Calculated properties

Zn4Cd2S3Te3 [P3m1] by SG4 → lowest optical phonon at the zone centre (negative if imaginary) 17.16 cm⁻¹
Zn2Ba2AsSbF2 [P4mm], ε_[100] = -1.5%, uniaxial by DFT-PBEsol (remark: doubtful: the smearing may have much effect on the result) → lowest optical phonon at the zone centre (negative if imaginary) 46.20 cm⁻¹
2H-SnS2 [P-3m1], biaxially strained by -1.6% in the (10-10) plane by r²SCAN+D3(BJ) → lowest optical phonon at the zone centre (negative if imaginary) 206.6 cm⁻¹
Cd4ZnS4Se [R3m], +2.4% biaxial strain in the (0001) plane by DFT-r2SCAN → lowest optical phonon at the zone centre (negative if imaginary) 29.81 cm⁻¹, mean electronic relative permittivity 5.735, long-wavelength refractive index (mean over directions) 2.395
PtS2Cl2 [C2/m], uniaxial ε_[010] = +2.4%, ε⊥ = 0 by r²SCAN+D3(BJ) → lowest optical phonon at the zone centre (negative if imaginary) 100.6 cm⁻¹
PdV2N [P6_3/mmc] by DFT-PBEsol → lowest optical phonon at the zone centre (negative if imaginary) 75.26 cm⁻¹, resistivity from phonons at 300 K (in the basal plane) 16.21 μΩ cm, resistivity from phonons at 300 K (along c) 19.71 μΩ cm, electron-phonon coupling constant λ 0.378, electrons' mean free path at 300 K 5.742 nm
Al2Sc2InYN6 [Cm], +3% [001]/[010] shear strain by DFT-r2SCAN → lowest optical phonon at the zone centre (negative if imaginary) 134.3 cm⁻¹, mean electronic relative permittivity 7.541, long-wavelength refractive index (mean over directions) 2.746
Cd4SSe3 [Pm], +0.8% biaxial strain in the (001) plane by DFT-PBEsol → lowest optical phonon at the zone centre (negative if imaginary) 34.66 cm⁻¹
monoclinic Y2O3 [C2/m], +2.25% uniaxial strain along [100], other dimensions held by DFT-PBEsol → lowest optical phonon at the zone centre (negative if imaginary) 88.70 cm⁻¹
beta-GaN, biaxially strained by +3% in the (110) plane by DFT-PBEsol → lowest optical phonon at the zone centre (negative if imaginary) 481.5 cm⁻¹, mean lattice thermal conductivity at 300 K 140.6 W/(m K), mean lattice thermal conductivity at 300 K with a single isotope of each element 184.5 W/(m K) [measured: GaN (P63mc): thermal conductivity = 2.2 W/(cm K) (n-type)]
Bi4CdSb4Se [R3m], lattice fixed to that of CdIn4Sb4Se by SevenNet-l3i5 (machine-learned potential) → lowest optical phonon at the zone centre (negative if imaginary) -45.00 cm⁻¹
CuCo2Ti3 [P4/mmm], biaxially strained by -3% in the (001) plane by PET-OMat-S (machine-learned potential) → lowest optical phonon at the zone centre (negative if imaginary) 89.07 cm⁻¹
CdTl4P4S [R3m], at 0.5 GPa by SevenNet-l3i5 (machine-learned potential) → lowest optical phonon at the zone centre (negative if imaginary) 25.35 cm⁻¹
Al2ZnSrO5 [C2] by r²SCAN+D4 → lowest optical phonon at the zone centre (negative if imaginary) 31.44 cm⁻¹, mean electronic relative permittivity 3.320, long-wavelength refractive index (mean over directions) 1.822
AgPtW [P4/nmm], biaxially strained by +2.4% in the (001) plane by DFT-r2SCAN → lowest optical phonon at the zone centre (negative if imaginary) 17.24 cm⁻¹
CoCu3 [Pmmm] by SevenNet-0 (machine-learned potential) → lowest optical phonon at the zone centre (negative if imaginary) 94.34 cm⁻¹
LaPdGaN [P4/nmm] by DFT-HSE06 → lowest optical phonon at the zone centre (negative if imaginary) 87.06 cm⁻¹
InAlSi2O7 [C2] by DFT-PBEsol → lowest optical phonon at the zone centre (negative if imaginary) 70.80 cm⁻¹, mean electronic relative permittivity 3.384, long-wavelength refractive index (mean over directions) 1.839
SnRh2Y [I4/mmm] by HISS → lowest optical phonon at the zone centre (negative if imaginary) 130.3 cm⁻¹
Y2SbTe [P4/mmm], lattice fixed to that of In2SbTe by DFT-r2SCAN → lowest optical phonon at the zone centre (negative if imaginary) 58.50 cm⁻¹, resistivity from phonons at 300 K (in the basal plane) 24.39 μΩ cm, resistivity from phonons at 300 K (along c) 19.41 μΩ cm, electron-phonon coupling constant λ 0.308, electrons' mean free path at 300 K 9.036 nm
NaO2Cl [Cmcm] by DFT-PBEsol (remark: doubtful: two programs disagree under PBEsol) → lowest optical phonon at the zone centre (negative if imaginary) -74.70 cm⁻¹
NiAu2Zn [Pmmm] by DFT-PBEsol → lowest optical phonon at the zone centre (negative if imaginary) 70.02 cm⁻¹
AlGa2AsSb2 [Imm2] by WC → lowest optical phonon at the zone centre (negative if imaginary) 56.02 cm⁻¹
W5Ta [Cmmm], uniaxial ε_[001] = -3.6%, ε⊥ = 0 by EAM (force field) → lowest optical phonon at the zone centre (negative if imaginary) 121.8 cm⁻¹